First-principles data

## zinc-blende BeS [F-43m], Be vacancy
HSE06 results
charge-state transition level (-1/-2) referenced to the VBM: 1.69 eV
charge-state transition level (-1/-2) under the CBM: 2.40 eV

## AgAs3K2Se6 [No. 14], Ag-on-As antisite, Wyckoff 4e, x = 0.28, y = 0.09, z = 0.66
HSE06 results
remark: further charges may be stable
charge-state transition level (+1/0) referenced to the VBM: 0.04 eV
charge-state transition level (+1/0) under the CBM: 2.10 eV
charge-state transition level (0/-2) referenced to the VBM: 1.08 eV
charge-state transition level (0/-2) under the CBM: 1.06 eV

## N12P6SZn4 [No. 217], native S interstitial
r²SCAN with HSE06 band edges results
charge-state transition level (+2/+1) referenced to the VBM: 0.36 eV
charge-state transition level (+2/+1) under the CBM: 5.46 eV
charge-state transition level (+1/0) referenced to the VBM: 1.41 eV
charge-state transition level (+1/0) under the CBM: 4.42 eV
charge-state transition level (0/-1) referenced to the VBM: 4.07 eV
charge-state transition level (0/-1) under the CBM: 1.76 eV

## Sn7GeO16 [Immm], Al on Sn's site, site 2a at 0 0 0
HSE06 results
remark: further charges may be stable
charge-state transition level (+1/0) referenced to the VBM: 0.28 eV
charge-state transition level (+1/0) under the CBM: 2.55 eV
charge-state transition level (0/-1) referenced to the VBM: 0.63 eV
charge-state transition level (0/-1) under the CBM: 2.21 eV

## BeAl2SiN4 [I-42m], Al on Be's site
HSE06 results
charge-state transition level (+1/0) referenced to the VBM: 4.62 eV
charge-state transition level (+1/0) under the CBM: 0.07 eV

## Ga7N8Sc [No. 8], Ga-on-N antisite, position 2a, x/a = 0.69, y/b = 0, z/c = 0.0
DD-RSH-CAM results
remark: further charges may be stable
charge-state transition level (+4/+1) referenced to the VBM: 2.01 eV
charge-state transition level (+4/+1) under the CBM: 1.75 eV
charge-state transition level (+1/0) referenced to the VBM: 2.33 eV
charge-state transition level (+1/0) under the CBM: 1.43 eV
charge-state transition level (0/-1) referenced to the VBM: 3.06 eV
charge-state transition level (0/-1) under the CBM: 0.71 eV

## BeCN2 [I-42d], S on N's site
r²SCAN with HSE06 band edges results
charge-state transition level (+1/-1) referenced to the VBM: 2.92 eV
charge-state transition level (+1/-1) under the CBM: 2.88 eV
charge-state transition level (-1/-2) referenced to the VBM: 5.03 eV
charge-state transition level (-1/-2) under the CBM: 0.78 eV
charge-state transition level (-2/-3) referenced to the VBM: 5.20 eV
charge-state transition level (-2/-3) under the CBM: 0.61 eV

## BaGeSiS4 [P21/m], Ga on Ge's site
HSE06 results
charge-state transition level (+1/-1) referenced to the VBM: 1.80 eV
charge-state transition level (+1/-1) under the CBM: 1.60 eV

## Dy2O3 [No. 206], Sn-for-Dy substitution, position 8a, x/a = 0, y/b = 0, z/c = 0
HSE06 results
remark: 4f levels left out
charge-state transition level (+1/-1) referenced to the VBM: 3.92 eV
charge-state transition level (+1/-1) under the CBM: 1.56 eV

## Ga5O12Sc3 [No. 230], vacancy on the Ga sublattice, Wyckoff 24d, x = 0.38, y = 0, z = 0.25
HSE06 results
charge-state transition level (+3/+2) referenced to the VBM: 1.19 eV
charge-state transition level (+3/+2) under the CBM: 4.25 eV
charge-state transition level (+2/+1) referenced to the VBM: 1.58 eV
charge-state transition level (+2/+1) under the CBM: 3.87 eV
charge-state transition level (+1/-3) referenced to the VBM: 2.23 eV
charge-state transition level (+1/-3) under the CBM: 3.21 eV

## double perovskite Ca3O6Te, H at an interstitial site
DD-RSH-CAM results
charge-state transition level (+1/-1) referenced to the VBM: 5.39 eV
charge-state transition level (+1/-1) under the CBM: 1.89 eV

## Al10B12Ba8O41 [No. 2], vacancy on the O sublattice, Wyck. 2i, x/a = 0.32, y/b = 0.29, z/c = 0.09
r²SCAN with HSE06 band edges results
charge-state transition level (+2/0) referenced to the VBM: 3.00 eV
charge-state transition level (+2/0) under the CBM: 3.24 eV
charge-state transition level (0/-1) referenced to the VBM: 6.06 eV
charge-state transition level (0/-1) under the CBM: 0.19 eV

## NiSbY [No. 216], Se-for-Sb substitution
HSE06 results
charge-state transition level (+1/0) referenced to the VBM: 0.41 eV
charge-state transition level (+1/0) under the CBM: 0.03 eV

## Mg2ZnTe3 [Cc], interstitial H
HSE06 results
charge-state transition level (+1/-1) referenced to the VBM: 1.27 eV
charge-state transition level (+1/-1) under the CBM: 1.66 eV

## CdMgO2 [No. 166], Mn-for-Mg substitution
r²SCAN with HSE06 band edges results
charge-state transition level (+2/+1) referenced to the VBM: 2.10 eV
charge-state transition level (+2/+1) under the CBM: 0.84 eV
charge-state transition level (+1/0) referenced to the VBM: 2.53 eV
charge-state transition level (+1/0) under the CBM: 0.40 eV

## B2BeNa2O5 [No. 15], vacancy on the O sublattice, 8f (0.16, 0.33, 0.66)
DD-RSH-CAM results
remark: further charges may be stable
charge-state transition level (+2/+1) referenced to the VBM: 4.78 eV
charge-state transition level (+2/+1) under the CBM: 4.86 eV
charge-state transition level (+1/0) referenced to the VBM: 5.56 eV
charge-state transition level (+1/0) under the CBM: 4.08 eV